First-principles data

We ran GGA-PBEsol on Li2RhSb (F-43m) (remark: doubtful: two programs disagree under PBEsol) and found that its λ is 0.511. When YAuZnIn (F-43m) is calculated with r²SCAN, the λ is 0.459 and the mean free path l_e of conduction electrons at 300 K is 8.870 nm. When TaRuPtCu (Pmmm) is calculated with r²SCAN, the λ is 0.107 and the mean free path l_e of conduction electrons at 300 K is 31.42 nm. When HfRhPt (Imm2) (in the TaRhPt lattice) is calculated with GGA-PBEsol, the λ is 0.420 and the mean free path l_e of conduction electrons at 300 K is 5.735 nm. We ran GGA-PBEsol on LuCu2In (Fm-3m) (in the LuAu2In lattice) and found that its λ is 0.609 and its mean free path l_e of conduction electrons at 300 K is 5.434 nm. When CuAsS (Pmn21) is calculated with r²SCAN, the λ is 0.506 and the mean free path l_e of conduction electrons at 300 K is 6.244 nm. When TiVB4 (Immm) is calculated with r²SCAN, the λ is 0.254 and the mean free path l_e of conduction electrons at 300 K is 13.66 nm. We ran r²SCAN on Ta3W5 (Cmmm) and found that its λ is 0.198 and its mean free path l_e of conduction electrons at 300 K is 21.80 nm. We ran r²SCAN on TaZr2MoP4 (Pmm2) (remark: doubtful) and found that its λ is 0.441 and its mean free path l_e of conduction electrons at 300 K is 2.937 nm. When Ga2AlN2P (P3m1) (+2% biaxial strain in the (11-20) plane) is calculated with r²SCAN (remark: doubtful), the λ is 0.111 and the mean free path l_e of conduction electrons at 300 K is 49.34 nm. We ran GGA-PBEsol on AlZn (Cm) (in the AlCu lattice) and found that its λ is 0.464 and its mean free path l_e of conduction electrons at 300 K is 13.17 nm. When TiAs (P63/mmc) (under uniaxial strain of +4.5% in the [11-20] direction, other dimensions fixed) is calculated with GGA-PBEsol, the λ is 0.191 and the mean free path l_e of conduction electrons at 300 K is 6.408 nm. We ran r²SCAN on V3Au (Cmmm) and found that its λ is 1.244 and its mean free path l_e of conduction electrons at 300 K is 2.318 nm. We ran r²SCAN on Ti2IrSi5 (C222) and found that its λ is 0.944 and its mean free path l_e of conduction electrons at 300 K is 2.471 nm. We ran GGA-PBEsol on V6GeSn (Pm-3) (remark: doubtful) and found that its λ is 2.269 and its mean free path l_e of conduction electrons at 300 K is 0.831 nm. When W3V (Cmcm) (on the lattice of Nb3V) is calculated with GGA-PBEsol, the λ is 0.198 and the mean free path l_e of conduction electrons at 300 K is 18.52 nm.